Calculated properties

Within r2SCAN on r2SCAN+rVV10 geometries, a C atom (in C4H12N, which has no bond to the surface; bonded to 2 H, N and C; one of 2 alike) of reacted HNEt2 (turned into C4H12N (with H from the slab, with no bond to the surface)) on α-quartz SiO2(0001) surface at a geminal hydroxyl coverage of 9.7 nm⁻² (surface coverage 0.70 nm⁻²) (remark: other products may be lower) is found to have a ground-state QTAIM charge of C of 0.29 e, a Bader charge on C in the core-hole state, including the charge of the hole of -0.78 e and a Bader electrons gained by the adsorbate upon core-hole creation (overestimates the charge transfer) of 0.08.
Within r2SCAN on r2SCAN+rVV10 geometries, a C atom (bonded to 3 H, and to Hf of the surface) of intact adsorbed AlMe3 on HfO2(-111) (monoclinic, fluorinated, F coverage 18.3 nm⁻²) (surface coverage 0.76 nm⁻²) (remark: the surface is metastable, as it has a lower form; partly dissociated, with a bond stretched by over 18%; at best metastable, as a reacted form is lower; a bond of the surface opens) is found to have a ground-state QTAIM charge of C of -0.56 e, a Bader charge on C in the core-hole state, including the charge of the hole of -1.34 e and a Bader electrons gained by the adsorbate upon core-hole creation (overestimates the charge transfer) of 0.26.
A C atom (in C4H10AlO; bonded to 3 H and C, and to Cu of the surface) of reacted AlMe2(OiPr) (split into C4H10AlO (on Cu and O) and CH3 (on O)) on bare Cu2O (111) substrate (surface coverage 0.81 nm⁻²) was studied in r2SCAN on r2SCAN+rVV10 geometries (remark: another termination may be more stable; the surface is metastable, as it has a lower form; includes a rearrangement of the slab; other products may be lower), where its ground-state QTAIM charge of C equals -0.11 e, its Bader charge on C in the core-hole state, including the charge of the hole equals -1.14 e and its Bader electrons gained by the adsorbate upon core-hole creation (overestimates the charge transfer) equals 0.24.
A C atom (in C2H5; bonded to 3 H and C; one of 2 alike) of the adsorbed product of the step ZnEt* → Zn* + Et* (earlier: ZnEt2 dissociates at its bond to Et) on bare Pt(111) (coverage 0.94 per nm²) was studied in r2SCAN on r2SCAN+rVV10 geometries (remark: the program warned about the relaxation's electronic state; the product may have lower forms), where its ground-state QTAIM charge of C equals -0.01 e, its Bader charge on C in the core-hole state, including the charge of the hole equals -1.12 e, its Bader electrons gained by the adsorbate upon core-hole creation (overestimates the charge transfer) equals 0.57 and its initial-state C 1s CLS range over like atoms (max − min) equals 0.06 eV.
A C atom (bonded to H and 2 C; C-C 1.38 to 1.43 Å) of intact adsorbed Ru(EtCp)2 on bare Si0.5Ge0.5(100), with buckled dimers (p(2×2)) (coverage 0.82 per nm²) was studied in r2SCAN on r2SCAN+rVV10 geometries (remark: one random arrangement of the alloy; partly dissociated, with a bond stretched by over 18%), where its ground-state QTAIM charge of C equals 0.01 e.
Within r2SCAN on r2SCAN+rVV10 geometries, a C atom (in C2H5Zn; bonded to 3 H and C) of the adsorbed product of the step O-H* + ZnEt2 → O-ZnEt* + C2H6 on hydroxylated hexagonal La2O3(0001), with 10.0 OH per nm² (coverage 0.83 per nm²) (remark: one of several forms of this termination; the surface is metastable, as it has a lower form; the product may have lower forms; a little less sure, as it converged slowly) is found to have a Bader charge on C in the core-hole state, including the charge of the hole of -1.05 e and a Bader electrons gained by the adsorbate upon core-hole creation (overestimates the charge transfer) of 0.11.
Within r2SCAN on r2SCAN+rVV10 geometries, a C atom (bonded to O and Mo, and to N of the surface; C-O 1.29 Å, C-Mo 2.20 Å, C-surface N 1.44 Å) of intact adsorbed Mo(CO)6 on bare AlN (10-10) substrate (surface coverage 1.08 nm⁻²) (remark: a bond of the surface opens) is found to have a ground-state QTAIM charge of C of 0.95 e.
A surface C atom (bonded to 3 Si, and to O of the adsorbate; level with the adsorbate-free surface's top heavy atom) beside reacted O2 (turned into HO2 (with H from the slab, on C)) on C-face 4H-SiC(000-1) with 1 ML of H in on-top sites (surface coverage 1.02 nm⁻²) was studied in r2SCAN on r2SCAN+rVV10 geometries (remark: other products may be lower), where its ground-state QTAIM charge of C equals -1.46 e and its Bader charge on C in the core-hole state, including the charge of the hole equals -1.42 e.
A C atom (bonded to 3 H and Pt; C-Pt 2.06 Å; one of 2 alike) of intact adsorbed Pt(MeCp)Me3 on bare GaAs (110) substrate (surface coverage 0.74 nm⁻²) was studied in r2SCAN on r2SCAN+rVV10 geometries (remark: partly dissociated, with a bond stretched by over 18%), where its ground-state QTAIM charge of C equals -0.07 e and its initial-state C 1s CLS range over like atoms (max − min) equals 0.33 eV.
Within r2SCAN on r2SCAN+rVV10 geometries, a C atom (in CHO2; bonded to H and 2 O) of the adsorbed product of the step OH* + HCOOH → O2CH* + H2O on hydroxyl-terminated wurtzite ZnO(0001) with bridging OH at a surface density of 5.6 nm⁻² (surface coverage 0.92 nm⁻²) (remark: the slab has an unscreened polarization field; the product may have lower forms) is found to have a ground-state QTAIM charge of C of 1.67 e.
Within r2SCAN on r2SCAN+rVV10 geometries, a C atom (bonded to 3 H and Al; one of 2 alike) of intact adsorbed AlMe2(OiPr) on TiN(111), with a full layer of NH in the places of the next N (coverage 1.08 per nm²) (remark: an idealized termination) is found to have a ground-state QTAIM charge of C of -0.62 e.
Within r2SCAN on r2SCAN+rVV10 geometries, a C atom (bonded to 3 H and S) of intact adsorbed MeSH on unpassivated germanium (100) in the p(2×2) tilted-dimer structure (surface coverage 0.78 nm⁻²) (remark: less sure, as electrons probably drifted into a level that the hole pulls down) is found to have a Bader charge on C in the core-hole state, including the charge of the hole of -1.10 e and a Bader electrons gained by the adsorbate upon core-hole creation (overestimates the charge transfer) of 0.34.